Within r2SCAN+U+V (U and V by linear response), MoFeCl$_{6}$ in P$\bar{3}$1c, trigonal (element: Mo) is found to have a maximum local magnetic moment (r2SCAN+U+V) of 4.11 μB. Within DFT (PBE), AlGaY in P$\bar{6}$m2, hexagonal is found to have a mean atomic volume of 20.7 Å^3/atom. BiPd$_{5}$Th$_{4}$ in Immm, orthorhombic was studied in DFT (PBE), where its density ρ equals 11.40 g/cm3, its E$_{compound}$ − E$_{competing}$ phases equals 60 meV per atom, its cohesion energy equals 5.38 eV/atom and its total density of states (TDOS) at E$_{F}$ equals 0.76 per eV per atom. Y$_{2}$CBr$_{2}$ in P3m1, trigonal was studied in HSE06 hybrid DFT, where its calculated direct gap E$_{g}$^dir equals 1.51 eV. Within PBEsol+DMFT at 600 K with a fixed double counting, L12 Co$_{3}$Ti in Pm$\bar{3}$m, cubic is found to have a magnetic-ion character at the poorer band edge in DMFT, set to 0 if gapless or if a wide band determines the gap of 0.0 %. Within r2SCAN+U+rVV10, Pd$_{3}$Ni$_{2}$Cl$_{10}$ in C2/m, monoclinic is found to have a density ρ of 4.15 g/cm3 and an E$_{compound}$ − E$_{competing}$ phases of 43 meV per atom. alpha-cadmium sulphate in Pmn2₁ was studied in r2SCAN meta-GGA, where its bulk modulus equals 69 GPa. GaCr$_{4}$VSi$_{2}$ in I4/mcm, tetragonal was studied in r2SCAN meta-GGA, where its net magnetic moment μ equals 0.00 Bohr magnetons per atom. Within r2SCAN+D4, GeSb$_{2}$O$_{6}$ in P312, trigonal is found to have a density ρ of 6.21 g/cm3 and an E$_{compound}$ − E$_{competing}$ phases of 98 meV per atom. Within r2SCAN+rVV10, BiLiTe$_{2}$ in Fd$\bar{3}$m, cubic is found to have a ΔE$_{f}$ of -0.60 eV/atom. FeMg$_{2}$LaH$_{8}$ in P$\bar{3}$m1, trigonal was studied in r2SCAN meta-GGA, where its density ρ equals 3.81 g/cm3, its E$_{compound}$ − E$_{competing}$ phases equals 24 meV per atom, its cohesion energy equals 2.96 eV/atom and its total density of states (TDOS) at E$_{F}$ equals 0.22 per eV per atom. Within r2SCAN meta-GGA, FePd in Cmmm is found to have a calculated electronic band gap of 0.00 eV. CrCoBe4 in F-43m was studied in r2SCAN meta-GGA, where its net magnetic moment μ equals 0.50 Bohr magnetons per atom. Measurements on Na3PO4 (P-421c) find a formation enthalpy of -457 kcal/mol (298 K). Na3PO4 in I-42m was studied in HSE06 hybrid DFT, where its ΔE$_{f}$ equals -2.24 eV/atom. When AlO2H (Pmn21) is measured, the density is 3.533 g/cm³ (δ). δ-AlO$_{2}$H in Pmn2$_{1}$, orthorhombic was studied in r2SCAN+rVV10, where its density ρ equals 3.56 g/cm3, its E$_{compound}$ − E$_{competing}$ phases equals 22 meV per atom and its cohesion energy equals 5.47 eV/atom. Within HSE06 hybrid DFT, Be$_{3}$ScAs$_{3}$ in P6$_{3}$/mmc, hexagonal is found to have a calculated electronic band gap of 0.00 eV.